Simulation summary

Formula, Space group, System, Method, Remark, Result
Fe₇Ir, P4/mmm, "Ni-on-Ir substitution (NiIr), sublattice concentration 1/4", GGA-PBEsol, -, density of states within about 0.4 eV of the Fermi level 0.932 states/eV per atom; spin polarisation near the Fermi level 12.01 %; net spin moment of the cell 69.23 μB; largest spin moment on one atom 2.461 μB
Fe₅Al, P4/mmm, "In-on-Al substitution (InAl), sublattice concentration 1/4", GGA-PBEsol, -, density of states within about 0.4 eV of the Fermi level 1.135 states/eV per atom; spin polarisation near the Fermi level 11.14 %; net spin moment of the cell 37.52 μB; largest spin moment on one atom 2.243 μB
MgYRh, Pnma, -, r²SCAN, -, density of states within about 0.4 eV of the Fermi level 0.502 states/eV per atom
MgRh₂PtB, P4/mmm, "neutral vacant B site (VB), 30 atoms per supercell", HSE, -, density of states within about 0.4 eV of the Fermi level 0.601 states/eV per atom
Co₂AlSi, Fm3̄m, -, HSE, -, density of states within about 0.4 eV of the Fermi level 0.216 states/eV per atom; spin polarisation near the Fermi level 23.04 %; largest spin moment on one atom 0.936 μB
Mg₂Rh₃In, Cmmm, "neutral vacant In site (VIn), 54 atoms per supercell", r²SCAN, -, density of states within about 0.4 eV of the Fermi level 0.556 states/eV per atom
WCoNi₂, I4̄m2, -, GGA-PBEsol, -, density of states within about 0.4 eV of the Fermi level 0.807 states/eV per atom
Sr₂CaCu₂, P4/mbm, "neutral vacant Ca site (VCa), 30 atoms per supercell", r2SCAN+SOC, -, density of states within about 0.4 eV of the Fermi level 0.628 states/eV per atom
LaCuPdSb2, P4/nmm, "neutral B interstitial, 40-atom cell", HSE, -, density of states within about 0.4 eV of the Fermi level 0.259 states/eV per atom
Nb₁₁Mo, C2/m, "neutral vacant Nb site (VNb) (site 5 of 5), 36 atoms per supercell", GGA-PBEsol, -, density of states within about 0.4 eV of the Fermi level 1.258 states/eV per atom
LaRu₂AlO₆, Pmn2₁, "Ba-on-La substitution (BaLa), sublattice concentration 1/4", WC, -, density of states within about 0.4 eV of the Fermi level 0.634 states/eV per atom
TaRh₃, P6₃/mmc, -, r2SCAN+D3(BJ), -, density of states within about 0.4 eV of the Fermi level 0.540 states/eV per atom
Ca₅Sn₃H, Fmmm, "Sr-on-Ca substitution (SrCa) (4-fold site), sublattice concentration 1/20", HSE, -, density of states within about 0.4 eV of the Fermi level 0.398 states/eV per atom
Mg9InGa2, P4/mmm, "Si substituting for Ga, 1 in 8", r2SCAN-L, -, density of states within about 0.4 eV of the Fermi level 0.393 states/eV per atom
Mn2Co3Pt4Ni3, P2/m, -, r²SCAN, -, density of states within about 0.4 eV of the Fermi level 0.850 states/eV per atom; spin polarisation near the Fermi level -49.79 %; largest spin moment on one atom 3.697 μB
VRuCoSi₃, R3m, -, HSE, -, density of states within about 0.4 eV of the Fermi level 0.391 states/eV per atom
Ti₆NbMoC₄, R3m, "Hf-on-Ti substitution (HfTi) (site 1 of 2), sublattice concentration 1/12", r2SCAN+SOC, -, density of states within about 0.4 eV of the Fermi level 0.680 states/eV per atom
Ba8Ir4AlGa3, R3m, -, HSE, -, density of states within about 0.4 eV of the Fermi level 0.780 states/eV per atom; energy of mixing from Ba2IrAl and Ba2IrGa in the R3m structure -0.816 meV/atom
NbNiSi, Imma, "neutral vacant Nb site (VNb), 36 atoms per supercell", HSE, -, density of states within about 0.4 eV of the Fermi level 0.456 states/eV per atom
Ba2AgB2O6, C2/m, "C substituting for B, 1 in 6", HISS, "doubtful: the average over energy may be far from the value at the Fermi level itself, and can even change the other way", density of states within about 0.4 eV of the Fermi level 0.090 states/eV per atom
Al₁₂Si, Im3̄, -, r2SCAN+D3(BJ), doubtful, density of states within about 0.4 eV of the Fermi level 0.404 states/eV per atom
FePtCu, Imm2, -, r²SCAN, -, density of states within about 0.4 eV of the Fermi level 0.492 states/eV per atom; spin polarisation near the Fermi level -44.14 %; largest spin moment on one atom 3.274 μB
A-site-ordered perovskite CaPd₃V₄O₁₂, -, -, WC, -, density of states within about 0.4 eV of the Fermi level 0.481 states/eV per atom; spin polarisation near the Fermi level 48.78 %; largest spin moment on one atom 0.918 μB
Sc₂TeSe, R3m, "I-on-Te substitution (ITe), 25% I-doped", GGA-PBEsol, -, density of states within about 0.4 eV of the Fermi level 0.594 states/eV per atom